- AlFe [Pm-3m], Ir_Al, 1 in 16: GGA-PBEsol average DOS within approximately ±0.4 eV of the Fermi level 1.129 states/eV per atom, spin polarization around the Fermi energy -47.16 %, cell spin magnetic moment 10.41 μB, largest on-site spin moment 0.707 μB
- C2NTa4 [R-3m], (11-20) slab, 7.8 Å film: r²SCAN workfunction 3.62 eV
- Bi3InSe8Sn2 [C2/m]: r2SCAN+rVV10 ΔE_f -0.48 eV per atom
- Cu7Ni3 [C2/m], (010) slab, 5.3 Å film: HSE workfunction 4.57 eV
- GaSe2TeY4 [P2/m], Ga_Se^0 (site 2 of 2), 32-atom cell, from the pure elements: SevenNet-l3i5 (machine-learned potential) ΔE_f 2.60 eV
- ClCoHO [P6_3mc], (11-20) slab, 8.2 Å film: HSE largest on-site spin moment 2.688 μB
- Cl4GaNa [P2_12_12_1], K_Na, 1 in 4: HSE (remark: doubtful: it includes the strain energy of another functional's geometry) substitution energy -0.59 eV
- HfV4Zr [F-43m], W_Hf, 1 in 4: r²SCAN average DOS within approximately ±0.4 eV of the Fermi level 1.754 states/eV per atom
- Ca2Zn4Ga3Al [C222], Pb substituting for Ga (5-fold site), 1 in 9: PET-MAD-S 1.6 (machine-learned potential) substitution energy 0.55 eV
- CrLaS3 [Pnma], Sb_S (next to 2 Cr), 1 in 24: r2SCAN+rVV10 (remark: doubtful: the moment doesn't fit the electron count, so bands are partly filled on this k-mesh) cell spin magnetic moment 24.79 μB, largest on-site spin moment 3.048 μB
- K3Na3Nb8O35P5 [R32], Cl_O (site 6 of 7), 1 in 35: GGA-PBEsol substitution energy 3.59 eV
- IrRh3 [Pm-3m]: HSE calculated energy band gap 0.00 eV
- N4Sc4Ti [I4/m], (100) slab, 7.0 Å film: r²SCAN calculated energy band gap 0.00 eV
- Ca2PPt, slab model of the (010) surface, about 9 Å thick (on the ordered crystal's own axes), with Sr for the outermost Ca: HSE calculated energy band gap 0.00 eV
- Ge3Pt2W [Pmc2_1], (110) slab, 10.1 Å film: r2SCAN+SOC (remark: doubtful: it includes the strain energy of another functional's geometry) specific surface energy 1.54 J m⁻²
- NbNiSi [P4/nmm], (100) surface, 5.3 Å film: r²SCAN specific surface energy 2.84 J m⁻²
- Ga3Ni2RhZr3 [P-62m], (10-10) slab, 6.0 Å film: r2SCAN+rVV10 workfunction 4.02 eV
- Ge2MnPdSr [I-4m2], (100) slab, 4.3 Å film: GGA-PBEsol average DOS within approximately ±0.2 eV of the Fermi level 0.622 states/eV per atom, spin polarization around the Fermi energy 5.13 %, largest on-site spin moment 3.531 μB
- Pd2SbZr [P6_3/mmc], (10-10) slab, 11.5 Å film: GGA-PBEsol average DOS within approximately ±0.2 eV of the Fermi level 0.507 states/eV per atom
- IrMo3 [Pm-3n], Cd_Mo, 1 in 24: HSE substitution energy 1.04 eV
- AgAu2Zn4 [R-3m], (0001) slab, 6.9 Å film: HSE12s average DOS within approximately ±0.2 eV of the Fermi level 0.309 states/eV per atom
- MoTe2 [P-6m2], two-dimensional (2D) nanosheet, 1 layer: DFT-LDA effective mass of electrons 0.53 m_e
- Cs2SiH6 [P-3m1], (11-20) surface, 8.6 Å film: r²SCAN valence band maximum below the vacuum level 3.88 eV
- Nb2RuTe4 [C2/m], (110) slab, 10.6 Å film: r2SCAN+SOC (remark: doubtful: it includes the strain energy of another functional's geometry) specific surface energy 0.67 J m⁻²
- Ag2Ga2OS3 [C2]: GGA-PBEsol effective mass of electrons 0.14 m_e
- Ni3Ti2 [Cmcm], (001) slab, 6.4 Å film: MACE-MPA-0 (machine-learned potential) specific surface energy 1.67 J m⁻²
- HgTe3Zn2 [Imm2], (010) slab, 13.2 Å film: r²SCAN specific surface energy 0.30 J m⁻²
- Pb8S5Se5Sn2 [P-1], S_Se^0 (site 1 of 3), 40-atom cell: B3LYP calculated widest DOS gap near the Fermi level E_F 0.816 eV, calculated electronic gap between occupied and empty levels 0.816 eV
- Pd2Sn [P-62m], (10-10) slab, 6.4 Å film: GGA-PBEsol specific surface energy 1.44 J m⁻²
- AlNbO4 [C2/c], (010) slab, 10.1 Å film: r2SCAN+rVV10 valence band maximum below the vacuum level 7.27 eV
- S5Sc6 [C2/m], (110) slab, 15.5 Å film: HISS calculated energy band gap 0.00 eV
- Cu2GaLa2 [C2/m], Ag_Cu, 1 in 14: r²SCAN (remark: doubtful: the cells may differ in a second way, such as a distortion that only some of them made, so their differences needn't come from the stated change) average DOS within approximately ±0.4 eV of the Fermi level 0.770 states/eV per atom